First-principles data

GGA-PBEsol gives the band of the bend of OH bonded to Hf and Si (2 modes per cell) at the reacting site after the step O-H* + HfCl4 → O-HfCl3* + HCl on 4H-SiC(0001) with 1 ML of OH atop the surface Si atoms (1.0 nm² cell) (remark: not checked against measurements; an idealized termination; the product may have lower forms) an infrared band strength per cell for out-of-plane polarisation of 150 km/mol.

HSE06 on r²SCAN geometries gives an O atom (bonded to 3 Ga and 1 Zn at 1.89 to 2.07 Å) in amorphous Ga-Zn-O with Ga:Zn = 5:1 (defect-free, quenched sample 3) (remark: such values missed their lab check; a learned potential made the glass; the sign means little, as η is near 1) a ¹⁷O quadrupole coupling constant (C_Q) of 2.47 MHz.

LAK ΔSCF on r²SCAN geometries gives an O atom (neighbours Ga at 1.88 Å (which has 4 O), In at 2.05 Å (5 O), In at 2.14 Å (3 O); 2.66 Å from the defect) at an O vacancy with one H 2.3 Å away (charge -1; as H on metal; the missing O was bonded to 3 In; the metals nearest to the vacant site are In at 1.5 Å, In at 1.9 Å, In at 2.3 Å, In at 3.1 Å and In at 3.5 Å) in amorphous InGaZnO_x (In/Ga/Zn molar ratio 10/1/1) (remark: not checked against measurements; a learned potential made the glass; it may ionize in a larger cell; metals trap two of the electrons, and in HSE06 such forms are almost never as stable as charge +1; without the cell's charged background, about 0.2 eV higher per unit of positive charge) an O 1s chemical shift in binding energy, referenced to the average of all O sites in the defect-free film of 0.54 eV.

r2SCAN meta-GGA gives an O atom (bonded to 3 Ga; 3.64 Å from the defect) at interstitial H (charge -1; as H on metal; nearest metals Zn at 1.7 Å, Ga at 1.8 Å, Zn at 3.1 Å, Zn at 3.2 Å and Ga at 3.2 Å) in amorphous Ga-Zn-O with Ga:Zn = 1:1 (remark: such values missed their lab check; a learned potential made the glass; usually not the lowest form at this charge) a ¹⁷O quadrupole coupling constant (C_Q) of 5.41 MHz and an asymmetry parameter of the nuclear quadrupole interaction of 0.57.

r²SCAN+rVV10 gives one Cl2 molecule in organosilicate glass (SiCOH) with one methyl group to each Si (modelled as Si22C22O33H66) (at one cell's bottleneck, centred 1.19 Å from the nearest atom of the undisturbed glass, closest contact Cl to H 2.64 Å) (remark: not checked against measurements; the glass is a bond-switching model; for the intact gas, which may also react with the glass; what the saddle joins is unconfirmed; the barrier is only a lower bound for its path; one of the path's saddles is unconfirmed, so the barrier may be too low; a lower path may be missing) a percolation barrier for permeation through the glass, measured from the free gas of 0.31 eV, a migration energy Em (deepest site to the peak of the lowest-barrier path across the glass) of 0.74 eV and a ZPE correction to the permeation barrier of 0.02 eV.

r²SCAN with HSE06 band edges predicts that an iridium-on-indium substitution (Ir_In) in ordered In0.5Al0.5P [#115] (with the pure elements as reservoirs) (remark: not checked against measurements) has a defect formation energy at mid-gap of 1.92 eV and a most stable charge state with the Fermi level at midgap of 0.00 e.

rev-vdW-DF2 predicts that the reaction cyclo[C(CH2CH3)(SiI2)CHCHCHCH]* → cyclo[C(CH2CH3)(SiI)CHCHCHCH]* + I* on Ni/Si-terminated NiSi(010) (axes b < a < c) (remark: this method missed its lab check) has an activation energy (Ea) relative to the adsorbed reactant state of 0.26 eV.

rev-vdW-DF2 predicts that the transition state for diffusion of C into the Sc-terminated ScSi(010) surface (axes c < a < b, 1.7 C atoms/nm², between its most stable site up to 2.15 Å deep and that 2.15 to 4.3 Å deep) has a vibrational wavenumber of C in the frozen host (lower of two modes normal to the path) of 577 cm⁻¹ and a frozen-host vibration frequency of the carbon atom for the harder of its two modes transverse to the path of 807 cm⁻¹.

r²SCAN with HSE06 band edges gives Au on Li's site in ferroelectric LiTaO3 [R3c] (remark: spin-orbit coupling matters here, and is left out; less sure for a partly filled d or f shell; an unsure finite-size correction; a charge may not be stable; the host's gap is unsure) a (+4/+3) charge transition level above the VBM of 1.83 eV and a (+4/+3) charge transition level below the CBM of 3.61 eV.

PBEsol on HSE06 geometries predicts that a defect pair of a manganese-on-gallium substitution and a vacant gallium site (Mn_Ga–Va_Ga) in wurtzite GaN (charge -3, spin 2, about Cs symmetry, nucleus: Ga with 4 N at 1.85 to 1.99 Å, 3.11 Å from the atom with the most spin, mean of 2 alike) (remark: may be spin-contaminated; the isotropic part lacks core polarization) has a ⁶⁹Ga isotropic hyperfine coupling of 14.3 MHz and an axial hyperfine coupling constant b of ⁶⁹Ga (with A∥ = a + 2b) of 0.88 MHz.

HSE06 hybrid DFT gives the silver interstitial (Ag_i) in alpha-MoTe2 (with the pure elements as reservoirs) (remark: a lower state may be missing; not checked against measurements) a defect formation energy at mid-gap of 1.37 eV, a most stable charge state with the Fermi level at midgap of 1 e, an energy of formation for net charge +1 with the electron chemical potential at the VBM of 0.77 eV and an energy of formation for net charge 0 with the electron chemical potential at the VBM of 1.82 eV.

optB88-vdW//rev-vdW-DF2 gives Cl adatom on (CH3)3CN-precovered (2.4 per nm²), Si-terminated tetragonal MoSi2(112) (1.65 nm² cell) (remark: the same calculation in rev-vdW-DF2 missed its lab check on clean surfaces; the clean surface's cell may differ in width) a change in adsorption energy relative to the clean surface (positive = weaker binding) of 0.00 eV.

PBE0-D3(BJ)//ωB97X-D3(BJ) gives the ligand exchange Ti(N(CH3)2)4(g) + BCl3(g) → Ti(N(CH3)2)3Cl(g) + BCl2N(CH3)2(g) (remark: not checked against measurements) an enthalpic barrier at 298 K from infinitely separated reactants along the singlet reaction path of -114.9 kJ mol⁻¹.

r2SCAN meta-GGA gives B1-phase GaN with Be occupying 12.5% and Ge occupying 12.5% of cation sites (stress-free, one quasi-random Ga36Be6Ge6N48 cell) (remark: the same calculation in r2SCAN+rVV10 missed its lab check) a total energy difference with respect to the wurtzite phase of 907.9 meV per formula unit.

r²SCAN+rVV10 on rescaled rev-vdW-DF2 geometries gives Pt_Ta defect at a depth of 0.6 Å in N-terminated ε-TaN(10-11) (remark: the same calculation in rev-vdW-DF2 missed its lab check on pure metals) a Pt_Ta defect formation energy with chemical potentials from solid Pt and solid Ta of 1.89 eV.

HSE06+rVV10 on r²SCAN+rVV10 geometries predicts that one Mg atom on a free-standing 1H-MoTe2 monolayer with a top-bottom Te vacancy pair at the closest possible separation (remark: the same calculation in r2SCAN+rVV10 missed its lab check; may not be converged) has an ETS (through-sheet penetration, free atom = 0) of -1.14 eV and an energy relative to an adatom on the pristine sheet at the transition state for passing through of -0.76 eV.

ωB97M-V//r²SCAN+rVV10 predicts that W(NtBu)2(NMe2)2 adsorbed on hydroxylated wurtzite ZnO(0001), with 5.6 bridging OH per nm² (coverage 0.69 per nm², intact) (remark: not checked against measurements; the slab has an unscreened polarization field; a bond of the surface opens) has an adsorbate binding energy Eb (more negative = stronger binding) of -2.49 eV.

DD-PBE0 on HSE06 geometries predicts that Al on Hf's site next to Y on Hf's site in monoclinic HfO2 [P21/c] (charge -1, spin 1/2, about C1 symmetry, nucleus: Hf with 7 O at 2.02 to 2.31 Å, 2.14 Å from the atom with the most spin) (remark: this charge is never the stable one; the isotropic part lacks core polarization) has a Hf-177 isotropic HFCC of -22.6 MHz and an axial part (A∥ − A_iso)/2 of the ¹⁷⁷Hf hyperfine tensor of 0.88 MHz.

r²SCAN on r²SCAN+rVV10 geometries gives a vacuum-separated Hf0.5Zr0.5O2 (111) slab containing 6 cation planes and constructed from the non-centrosymmetric orthorhombic structure (space group Pca2_1) (polar axis c, Hf and Zr in alternate planes, with 1 × (OH⁻ added on the positive face and H⁺ added on the negative face), doped with 1 Sr for Hf and 1 O vacancy per 45 Å² cell, dopants in the middle layers) (remark: not checked against measurements; the doped film is only metastable; includes a rearrangement of a face) an energy to dissolve NaCl-structure SrO in the host and precipitate monoclinic HfO2 of 1.019 eV per Sr.

r²SCAN on r²SCAN+rVV10 geometries gives a surface N atom (bonded to H and Si, and to Sb of the adsorbate; accepting an H bond from N, donating an H bond to N; level with the adsorbate-free surface's top heavy atom) beside the adsorbed product of the step N-H* + Sb(NMe2)3 → N-Sb(NMe2)2* + HNMe2 on β-Si3N4(0001) with 6.0 NH2 and 6.0 NH per nm² (coverage 0.67 per nm²) (remark: the product may have lower forms; less sure, as electrons probably drifted into a level that the hole pulls down) an atoms-in-molecules (AIM) charge on N with the core vacancy present and its charge counted of -1.46 e.

HSE06 on r²SCAN geometries gives an O atom (neighbours Ga at 1.88 Å (which has 5 O), In at 2.06 Å (5 O), In at 2.29 Å (6 O), In at 2.39 Å (6 O); 2.56 Å from the defect) at interstitial H (charge -1; as H on metal; nearest metals In at 1.7 Å, Ga at 2.6 Å, In at 2.8 Å, In at 3.0 Å and In at 3.4 Å) in amorphous In-Ga oxide (In:Ga = 2:1) (remark: such values missed their lab check; a learned potential made the glass; usually not the lowest form at this charge; includes a lasting rearrangement of the glass; the sign means little, as η is near 1) a ¹⁷O quadrupole coupling constant (C_Q) of -3.08 MHz and an asymmetry parameter of the nuclear quadrupole interaction of 0.98.

r2SCAN meta-GGA gives a Zn atom (bonded to 4 O at 1.99 to 2.13 Å) in amorphous Ga-Zn-O with Ga:Zn = 1:2 (defect-free, quenched sample 5) (remark: such values missed their lab check; a learned potential made the glass) a C_Q(⁶⁷Zn) of 25.9 MHz and an asymmetry parameter of the nuclear quadrupole interaction of 0.47.

TASK gives interstitial In near the interface of amorphous SiO2 on amorphous InGaZnO4 (model 2) (0.6 Å into the amorphous SiO2 from interface 1, bonded to 6 O at charge +3, bonded to 6 O at charge +1) (remark: one site in one model; a metastable level in HSE06; includes a wider rearrangement of the stack; not converged with the cell's size; the same calculation in HSE06 missed its lab check) a defect level (+3/+2) above EV of a-InGaZnO4 of 2.28 eV.

LAK on r²SCAN geometries gives an In atom (bonded to 6 O; 3.77 Å from the defect) at an O vacancy with one H 3.6 Å away (charge -1; as H on metal; the missing O was bonded to 2 In, 1 Ga and 1 Zn; the metals nearest to the vacant site are Zn at 1.8 Å, In at 1.8 Å, Zn at 2.5 Å, In at 2.7 Å and In at 3.5 Å) in amorphous InGaZnO_x (In/Ga/Zn molar ratio 4/1/1) (remark: such values missed their lab check, which had only other elements; a learned potential made the glass; it may ionize in a larger cell; metals trap two of the electrons, and in HSE06 such forms are almost never as stable as charge +1) a C_Q(¹¹⁵In) of -165 MHz.

RPBE on r²SCAN geometries gives a substitutional bismuth impurity (Bi_Mo) in Mo [#229] (remark: not checked against measurements) a Bi defect formation energy (reference: elemental bulk Bi) of 2.40 eV.

r²SCAN ΔSCF gives Ta on Cd's site in zinc-blende CdTe [F-43m] (charge +3, atom: Te with 1 Ta at 2.64 Å and 3 Cd at 3.08 Å, 2.6 Å from the defect) (remark: such values missed their lab check, which had only other elements) a Te 3d core-level shift relative to the perfect crystal of 1.16 eV, a Te 3d BE shift due to initial-state effects, relative to the perfect lattice of 1.21 eV and a final-state contribution to the Te 3d core-level shift relative to the perfect crystal of -0.05 eV.

r²SCAN on HSE06 geometries gives an iridium-on-zirconium substitution (Ir_Zr) in monoclinic ZrO2 (charge 0, spin 1/2, about C1 symmetry, nucleus: Ir with 6 O at 1.94 to 2.12 Å, part of the defect and with the most spin) a spin-up minus spin-down electron count in the atom's Voronoi cell of 0.711 electrons.

r2SCAN meta-GGA gives InSb (F-43m) with Ca replacing 3.12% of the In atoms (4.5×10²⁰ cm⁻³) (periodic array of neutral dopants, at the undoped r2SCAN+rVV10 lattice, no spin-orbit coupling) (remark: not checked against measurements) a doped-to-undoped band velocity ratio at the Fermi surface, corrected for supercell band folding of 0.87, an unfolded spectral weight at the Fermi level of 90 %, a Ca character of the band at the Fermi surface of 1.7 % and a site-projected band weight at the Fermi surface (replaced atom, before doping) of 0.7 %.

r2SCAN meta-GGA gives an O vacancy with added F near the interface of nitrided SiO2 on the polar faces of 4H-SiC (0.6 Å into the amorphous SiO2 from interface 2, the C face, (000-1), of 4H-SiC against nitrided SiO2) (remark: one site in one model; shallow levels aren't counted; its depth differs with its charge) a defect charge state with the Fermi level at the conduction band edge of 4H-SiC of -1 e.

r2SCAN meta-GGA predicts that a defect pair of a tantalum-on-hafnium substitution and a vacant zirconium site (Ta_Hf–Va_Zr) in ordered Hf0.5Zr0.5O2 [#7] (an ordered alloy, in its lowest form at each charge) (remark: its two charges lie on unlike sites or axes; not checked against measurements) has a (−3/−4) charge transition level above the VBM of 4.43 eV, a rate of change with pressure of ET − EV for the (-3/-4) level of 16 meV/GPa and a pressure coefficient of the (-3/-4) transition level relative to the conduction band, as depth below the CBM of -3 meV/GPa.

HISS predicts that an N dangling bond (backed by three Ga) near the interface of SiO2 on the polar faces of Al0.25Ga0.75N (0.9 Å into the Al0.25Ga0.75N from interface 2, the N face, (000-1), of Al0.25Ga0.75N against SiO2, total charge 0, reaction: N-H + H′2 → N-H′ + HH′) (remark: one path at one site in one model; not checked against measurements) has an initial-state energy relative to the isolated neutral passivated site and gas-phase H2 of -0.01 eV, a saddle-point energy measured from the neutral passivated site and a gas-phase H2 molecule at infinite separation of 2.63 eV and a final-state energy relative to the isolated neutral passivated site and gas-phase H2 of -0.01 eV.

PBEsol on r²SCAN geometries predicts that Ag in solid solution in RhSi [#62] (rich limits set by the pure elements or spontaneous vacancies, ignoring other compounds) (remark: not checked against measurements) has an activation energy for interstitial diffusion at equilibrium under Rh-rich conditions, referenced to the most stable site of 3.11 eV and an activation energy for interstitial diffusion at equilibrium under Si-rich conditions, referenced to the most stable site of 4.39 eV.